DFT results

[r2SCAN molecular dynamics] uncovered GaP(110) substrate, recoil ejection of P from the surface, 11.29 eV primary knock-on atom P, 2.13 Å deeper than the outermost atom, 4 P–Ga bonds to the slab, directed along the normal toward vacuum, 1.25 nm² cell, 0 K, one simulation: kinetic energy of the P along the normal (at 6.54 fs) = 10.05 eV, kinetic energy of the P along the normal (at 13.72 fs) = 7.46 eV, kinetic energy of the P along the normal (at 21.58 fs) = 5.60 eV, kinetic energy of the P along the normal (at 30 fs) = 4.25 eV, kinetic energy of the P along the normal (at 41.14 fs) = 3.11 eV, kinetic energy of the P along the normal (at 52.16 fs) = 2.69 eV